GaAl3N4 (I-42m), interstitial Cu
functional: the study of a defect (r2SCAN, against HSE06's band edges)
mid-gap defect formation energy in the most favourable chemical-potential limit: 4.17 eV
Cu_i formation energy (E_F at midgap, elemental Cu reference): 4.12 eV

K2SnO2 (P-1, no. 2), F at the O position (FO)
functional: the study of a defect (r2SCAN, against HSE06's band edges, with one trapped carrier's self-interaction removed)
mid-gap defect formation energy in the most favourable chemical-potential limit: 1.03 eV

Y3GaS6 (Cmc21, no. 36), P at the S position (PS)
functional: the study of a defect (r2SCAN, against HSE06's band edges)
mid-gap defect formation energy in the most favourable chemical-potential limit: 1.39 eV

ScAlO3 (C2/m), interstitial H
functional: the study of a defect (r2SCAN, against HSE06's band edges)
mid-gap defect formation energy in the most favourable chemical-potential limit: 0.89 eV

Sr3Te2Br2 (R-3m, no. 166), Rb at the Sr position (RbSr)
functional: the study of a defect (r2SCAN+rVV10, against HSE06's band edges, with one trapped carrier's self-interaction removed)
mid-gap defect formation energy in the most favourable chemical-potential limit: 0.38 eV

orthorhombic antiperovskite Ba3GeO, Ag at the Ba position (AgBa)
functional: the study of a defect (r2SCAN+rVV10, against HSE06's band edges)
mid-gap defect formation energy in the most favourable chemical-potential limit: 0.90 eV

Ca2RhNbO6 (P21/c), Na on Ca's site
functional: the study of a defect (r2SCAN, against HSE06's band edges, with one trapped carrier's self-interaction removed)
mid-gap defect formation energy in the most favourable chemical-potential limit: 0.08 eV

MgCdSn2As4 (I-4), interstitial H
functional: the study of a defect (r2SCAN+rVV10, against HSE06's band edges)
mid-gap defect formation energy in the most favourable chemical-potential limit: 1.29 eV

Ag2CdGeTeSe3 (Cm, no. 8), Pd at the Ag position (PdAg)
functional: the study of a defect (r2SCAN+rVV10, against HSE06's band edges)
mid-gap defect formation energy in the most favourable chemical-potential limit: 1.21 eV

C-type AlP3O9 (Cc), interstitial Cu
functional: the study of a defect (r2SCAN, against HSE06's band edges)
mid-gap defect formation energy in the most favourable chemical-potential limit: 2.23 eV
Cu_i formation energy (E_F at midgap, elemental Cu reference): 2.23 eV

KZnP (P63/mmc), Cu on Zn's site
functional: the study of a defect (r2SCAN, against HSE06's band edges)
mid-gap defect formation energy in the most favourable chemical-potential limit: 0.22 eV

Al4Sb2Te2Se (Cc), Mg on Al's site
functional: the study of a defect (r2SCAN+rVV10, against HSE06's band edges, with one trapped carrier's self-interaction removed)
mid-gap defect formation energy in the most favourable chemical-potential limit: 0.78 eV

MgCd2Se2S (Cmc21), As on Se's site
functional: the study of a defect (r2SCAN+rVV10, against HSE06's band edges)
mid-gap defect formation energy in the most favourable chemical-potential limit: 1.20 eV

Al2GeO5 (C2/c, no. 15), interstitial Cl (Cl_i)
functional: the study of a defect (r2SCAN, against HSE06's band edges)
mid-gap defect formation energy in the most favourable chemical-potential limit: 8.58 eV
Cl_i formation energy (E_F at midgap, elemental Cl reference): 7.38 eV

Mo2SiSe4S2 (Pc), interstitial H
functional: the study of a defect (r2SCAN+rVV10, against HSE06's band edges)
mid-gap defect formation energy in the most favourable chemical-potential limit: 1.83 eV

AgCdBeAlS4 (I-4, no. 82), Pd at the Ag position (PdAg)
functional: the study of a defect (r2SCAN+rVV10, against HSE06's band edges)
mid-gap defect formation energy in the most favourable chemical-potential limit: 0.98 eV

ZrSnO3 (P21/c, no. 14), N at the O position (NO)
functional: the study of a defect (r2SCAN+rVV10, against HSE06's band edges, with one trapped carrier's self-interaction removed)
mid-gap defect formation energy in the most favourable chemical-potential limit: 1.95 eV

Cu3Be2B3Te8 (Pc), interstitial H
functional: the study of a defect (r2SCAN+rVV10, against HSE06's band edges)
mid-gap defect formation energy in the most favourable chemical-potential limit: 0.82 eV

TiSi2O6 (C2/c), Ta on Ti's site
functional: the study of a defect (r2SCAN, against HSE06's band edges, with one trapped carrier's self-interaction removed)
mid-gap defect formation energy in the most favourable chemical-potential limit: -0.96 eV

MgHg4S5 (I-4m2), P on S's site
functional: the study of a defect (r2SCAN+rVV10, against HSE06's band edges, with one trapped carrier's self-interaction removed)
mid-gap defect formation energy in the most favourable chemical-potential limit: 1.19 eV

BeGeN2 (Pna21), Ga on Ge's site
functional: the study of a defect (r2SCAN, against HSE06's band edges, with one trapped carrier's self-interaction removed)
mid-gap defect formation energy in the most favourable chemical-potential limit: 0.24 eV

Ba2PdO3 (Immm, no. 71), K at the Ba position (KBa)
functional: the study of a defect (r2SCAN, against HSE06's band edges)
mid-gap defect formation energy in the most favourable chemical-potential limit: 0.21 eV

LiAgGa2O4 (P-3m1, no. 164), Zn at the Ga position (ZnGa)
functional: the study of a defect (r2SCAN, against HSE06's band edges, with one trapped carrier's self-interaction removed)
mid-gap defect formation energy in the most favourable chemical-potential limit: 0.54 eV

Ba3SnS (Pnma, no. 62), interstitial H (H_i)
functional: the study of a defect (r2SCAN+rVV10, against HSE06's band edges)
mid-gap defect formation energy in the most favourable chemical-potential limit: 0.39 eV